Calculated properties

| formula | symmetry | system | theory | result |
|---|---|---|---|---|
| BiSO3F | P2_1/m | - | HSE12+SOC | computed smallest direct gap 3.724 eV |
| Hf3S4Se2 | P31m | freestanding sheet, 3 monolayers | rVV10 | computed smallest direct gap 1.481 eV |
| LiMgInO3 | Imm2 | (010) surface, 6.4 Å film | HSEsol | computed smallest direct gap 3.636 eV |
| Na2FrAsS4 | I-42m | - | HSE06 hybrid DFT | computed smallest direct gap 3.387 eV; hole mass (harmonic mean over directions) 1.397 m_e |